Simulation summary

DFT-PBEsol predicts that intermetallic Ni3Cu3Sn2 [Pm] has a min. Sn–1NN distance of 2.616 Å and a distance from tin to the furthest atom in its first coordination sphere of 2.733 Å.
rev-vdW-DF2 gives Sn2SiS4 [P2_1/c] a min. Sn–1NN distance of 2.720 Å and a distance from tin to the furthest atom in its first coordination sphere of 2.843 Å.
DFT-PBEsol predicts that the copper tin sulfide Cu2SnS3 [Cc] has a min. Sn–1NN distance of 2.414 Å and a distance from tin to the furthest atom in its first coordination sphere of 2.518 Å.
DFT-PBEsol gives Sn2GeSi3N8 [Pm] a min. Sn–1NN distance of 1.963 Å and a distance from tin to the furthest atom in its first coordination sphere of 2.061 Å.
DFT-PBE predicts that Sn2GeSi [C2/m] has a min. Sn–1NN distance of 2.641 Å and a distance from tin to the furthest atom in its first coordination sphere of 2.851 Å.
DFT-PBEsol gives GeSn3Si2N8 [C2] a min. Sn–1NN distance of 2.013 Å and a distance from tin to the furthest atom in its first coordination sphere of 2.072 Å.
DFT-PBE predicts that ordered Ge0.375Sn0.375Si0.25 [Cm] has a min. Sn–1NN distance of 2.609 Å and a distance from tin to the furthest atom in its first coordination sphere of 2.890 Å.
DFT-PBE gives intermetallic AuCu3Sn4 [P2/m] a min. Sn–1NN distance of 2.687 Å and a distance from tin to the furthest atom in its first coordination sphere of 2.863 Å.
DFT-PBEsol predicts that SnGe2 [C2/m] has a min. Sn–1NN distance of 2.627 Å and a distance from tin to the furthest atom in its first coordination sphere of 2.815 Å.
DFT-r2SCAN gives CdSnO3 [C2/m] a min. Sn–1NN distance of 1.998 Å and a distance from tin to the furthest atom in its first coordination sphere of 2.123 Å.
DFT-PBE predicts that SnSi4C2Ge3 [Cm] has a min. Sn–1NN distance of 2.248 Å and a distance from tin to the furthest atom in its first coordination sphere of 2.248 Å.
DFT-PBE predicts that the strontium hafnium tin oxide Sr2HfSnO6 [C2/m] has a min. Sn–1NN distance of 2.085 Å and a distance from tin to the furthest atom in its first coordination sphere of 2.091 Å.